| Formula | System | Method | Remark | Result |
|---|---|---|---|---|
| (0001)-oriented β-Si₃N₄ with 6.0 NH₂ and 6.0 NH surface species per nm² | band of the symmetric C-H stretch of CH3 bonded to N (4 modes per cell) at the reacting site after the step N-H* + Hf(NMe2)4 → N-Hf(NMe2)3* + HNMe2, 1.5 nm² cell | r²SCAN+rVV10 | such values missed their lab check in r2SCAN+rVV10; the product may have lower forms | lowest harmonic frequency in the band 2890 cm^-1; ω_harm (highest mode of the band) 2933 cm^-1; harmonic frequency ω seen with the IR field perpendicular to the surface plane 2922 cm^-1; harmonic wavenumber ν̃ probed by an in-plane electric field 2906 cm^-1 |
| AlN(10-10), with one NH2 on each top Al and one H on each top N | band of the rock of NH2 bonded to Al (3 modes per cell) at the reacting site after the step N-H* + MoO2Cl2 → N-MoO2Cl* + HCl, 0.9 nm² cell | r²SCAN+rVV10 | the product may have lower forms; less sure, as it couples to atoms that were held | lowest harmonic frequency in the band 730 cm^-1; ω_harm (highest mode of the band) 749 cm^-1 |
| silylated α-cristobalite SiO₂(101) (OSiMe3 coverage 2.4 nm⁻², OH coverage 2.4 nm⁻²) | band of the antisymmetric deformation of CH3 bonded to Si (24 modes per cell), 1.6 nm² cell | r²SCAN+rVV10 | such values missed their lab check in r2SCAN+rVV10; one of several forms of this termination | lowest harmonic frequency in the band 1424 cm^-1; ω_harm (highest mode of the band) 1470 cm^-1 |
| otherwise H-terminated Si(110) | band of the rock of SiH3 bonded to Si (mixed with the rock of SiH2 bonded to two Si; 2 modes per cell) at the reacting site before the step Si2H5* → SiH* + SiH4(g) (at two bonded surface atoms (Si-Si2H5 and Si-H)), 1.3 nm² cell | r²SCAN+rVV10 | - | lowest harmonic frequency in the band 502 cm^-1; ω_harm (highest mode of the band) 519 cm^-1; harmonic frequency ω seen with the IR field perpendicular to the surface plane 502 cm^-1; harmonic wavenumber ν̃ probed by an in-plane electric field 514 cm^-1 |
| Ge(100)-(2×1) surface made up of H–Ge–Ge–OH dimers with all OH groups on one side of the row | band of the rock of CH3 bonded to Si (mixed with the antisymmetric Si-C stretch of CH3 bonded to Si; the 2nd highest in wavenumber of 3 such; 2 modes per cell) at the reacting site after the step O-H* + SiMe3(NMe2) → O-SiMe3* + HNMe2, 1.3 nm² cell | r²SCAN+rVV10 | the product may have lower forms | lowest harmonic frequency in the band 752 cm^-1; ω_harm (highest mode of the band) 759 cm^-1 |
| hydroxylated α-Al₂O₃(0001) (15.3 bridging OH/nm²) | band of the antisymmetric Mo-F stretch of F bonded to Mo (the lower in wavenumber of 2 such; 2 modes per cell) at the reacting site after the step O-MoF5* + H2O → O-MoF4(OH)* + HF (earlier: MoF6 binds at O-H and loses F as HF), 1.4 nm² cell | r²SCAN+rVV10 | such values missed their lab check in r2SCAN+rVV10; the product may have lower forms; less sure, as it couples to atoms that were held | lowest harmonic frequency in the band 560 cm^-1; ω_harm (highest mode of the band) 578 cm^-1; harmonic frequency ω seen with the IR field perpendicular to the surface plane 578 cm^-1; harmonic wavenumber ν̃ probed by an in-plane electric field 564 cm^-1 |
| H-terminated Si₀.₅Ge₀.₅(100)-(2×1) (one H per dimer atom) | band of the antisymmetric N-C stretch of CH3 bonded to N (mixed with the skeletal bend at Hf bonded to three N and Si; rock of CH3 bonded to N; 3 modes per cell) at the reacting site after the step Si-H* + Hf(NMe2)4 → Si-Hf(NMe2)3* + HNMe2, 1.2 nm² cell | r²SCAN+rVV10 | one random arrangement of the alloy; the product may have lower forms | lowest harmonic frequency in the band 1175 cm^-1; ω_harm (highest mode of the band) 1191 cm^-1 |
| clean Si0.75Ge0.25(001)-2×1 | band of the bend of SiH bonded to Ge and two Si (2 modes per cell) at the reacting site after the step Si2H6(g) → Si2H5* + H* (at the two atoms of one dimer (bare Si and bare Si)), 2.4 nm² cell | r²SCAN+rVV10 | the product may have lower forms | lowest harmonic frequency in the band 610 cm^-1; ω_harm (highest mode of the band) 622 cm^-1 |
| hydroxylated MgO(111), with 13.1 bridging OH per nm² | band of the antisymmetric C-H stretch of CH3 bonded to Si (6 modes per cell) at the reacting site after the step O-H* + SiMe3(NMe2) → O-SiMe3* + HNMe2, 0.9 nm² cell | r²SCAN+rVV10 | such values missed their lab check in r2SCAN+rVV10; the product may have lower forms | lowest harmonic frequency in the band 3068 cm^-1; ω_harm (highest mode of the band) 3080 cm^-1 |
| clean AlAs(110) | band of the antisymmetric deformation of CH3 bonded to C (6 modes per cell) at the reacting site after the step AsH2C(CH3)3(g) → AsHC(CH3)3* + H* (at two bonded surface atoms (bare Al and bare As)), 1.4 nm² cell | r²SCAN+rVV10 | the product may have lower forms | lowest harmonic frequency in the band 1454 cm^-1; ω_harm (highest mode of the band) 1496 cm^-1 |
| otherwise H-covered 4H-SiC(11-20) | band of the Si-H stretch of SiH bonded to three C (the higher in wavenumber of 2 such; 2 modes per cell) at the reacting site after the step SiH4(g) → SiH3* + H* (at two bonded surface atoms (bare Si and bare C)), 1.1 nm² cell | r²SCAN+rVV10 | the product may have lower forms | lowest harmonic frequency in the band 2224 cm^-1; ω_harm (highest mode of the band) 2237 cm^-1 |
| TiN(111), with a full layer of NH in the places of the next N | band of the N-H stretch of NH bonded to three Ti (12 modes per cell), 0.9 nm² cell | r²SCAN+rVV10 | such values missed their lab check in r2SCAN+rVV10; an idealized termination | lowest harmonic frequency in the band 3484 cm^-1; ω_harm (highest mode of the band) 3489 cm^-1 |